First-principles data

Ba-Ca-Mg-Zn compound BaCaMgZn (F-43m), neutral magnesium monovacancy (V_Mg), calculated in a cell of 32 atoms by GGA-PBEsol → DOS within ~0.4 eV of EF 0.868 states/eV per atom
W2Ir9Ni (P4/mmm), neutral W vacancy, 48-atom cell by GGA-PBEsol → DOS within ~0.4 eV of EF 0.870 states/eV per atom
LaAgGa6 (P4/mmm), neutral La vacancy, 32-atom cell by r²SCAN+SOC → DOS within ~0.4 eV of EF 0.294 states/eV per atom
indium mercury selenide In4HgSe3 (Pmn21), neutral indium monovacancy (V_In) (site 1 of 3), calculated in a cell of 32 atoms by HISS → DOS within ~0.4 eV of EF 0.185 states/eV per atom
titanium silver sulfide Ti3Ag3S8 (R-3m) by GAM → DOS within ~0.4 eV of EF 0.351 states/eV per atom
cobalt aluminum silicide Co2AlSi2 (P-3m1) by LDA → DOS within ~0.4 eV of EF 0.316 states/eV per atom
Ca-La-Sn compound Ca3La3Sn4 (Amm2), yttrium replacing lanthanum (Y_La) (site 1 of 2), 1/9 substitution by HSE → DOS within ~0.4 eV of EF 0.457 states/eV per atom
niobium aluminum carbide Nb4AlC3 (P63/mmc), phosphorus replacing carbon (P_C) (site 1 of 2), doped with 4.17% phosphorus by optB88-vdW → DOS within ~0.4 eV of EF 0.340 states/eV per atom